DFT results

When SnTh2 (#140) is calculated with optB88-vdW, the average DOS within approximately ±0.2 eV of the Fermi level is 0.806 states/eV per atom. We ran LDA on SnSi4 (#166) and found that its ΔHf is 0.11 eV/atom. When PdFeAs2Se2 (#4) is calculated with PBEsol (remark: doubtful: the gap is so narrow that the bands may be inverted), the directionally averaged hole effective mass (harmonic mean) is 0.893 m0. We ran PBE0@PBE on Al3GaSb4 (#9) and found that its theoretical direct gap Eg,dir is 1.971 eV. When Al6Nb3Hf3C10 (#164) is calculated with PET-OMat-S (machine-learned potential), the cell volume per atom is 11.7 Å³/atom. When GaIn2P3 (#156) (+2% biaxial strain in the (0001) plane) is calculated with GFN1-xTB (tight binding), the cell volume per atom is 25.5 Å³/atom. We ran PBE on NbSe2Br2 (#12) (+2.4% biaxial strain in the (001) plane) (remark: doubtful) and found that its directionally averaged hole effective mass (harmonic mean) is 1.520 m0. When AlB6N4P3 (#8) is calculated with LAK (remark: doubtful: it includes the strain energy of another functional's geometry), the ΔHf is -0.36 eV/atom. We ran PBE+D3(BJ) on ZrSnSSe3 (P3m1) (+1% biaxial strain in the (0001) plane) and found that its a is 3.797 Å, its c-axis lattice parameter is 11.90 Å, its volumetric mass density is 5.350 g/cm3, its ⟨dNN⟩ is 2.670 Å, its minimum first-shell distance around Se is 2.717 Å and its d_max from Se to its first coordination shell is 2.718 Å. When ScGe2NbO6 (#38) is calculated with PBE, the cell volume per atom is 14.0 Å³/atom. When GeSi7 (#160) (-2.25% biaxial strain in the (0001) plane) is calculated with MACE-MPA-0 (machine-learned potential), the cell volume per atom is 20.1 Å³/atom. We ran PBE on TaVTe4 (#10) and found that its average DOS within approximately ±0.2 eV of the Fermi level is 0.559 states/eV per atom, its spin polarization near the Fermi level is 12.92 % and its highest spin moment of any atom is 1.227 μ_B.